{"compound": "La₃Cr₂N₆ (001)", "space_group": "#139", "system": "N-terminated, with La beneath", "method": "r²SCAN", "directionally averaged tensile surface stress [N/m]": -1.4}
{"compound": "Zr4GeP", "space_group": "P4/mcc", "system": "(100) surface, ending in half a plane of P over Zr", "method": "r²SCAN", "directionally averaged tensile surface stress [N/m]": 1.0}
{"compound": "Fe₂CuGe₂ (001)", "space_group": "#51", "system": "terminated by a half-occupied layer of Cu, with Fe beneath", "method": "r²SCAN", "directionally averaged tensile surface stress [N/m]": 0.1}
{"compound": "GdNiP (0001)", "space_group": "#194", "system": "terminated by a half-occupied layer of Gd, with NiP, pattern: 1 of 2 that end so beneath", "method": "r²SCAN", "directionally averaged tensile surface stress [N/m]": 0.2}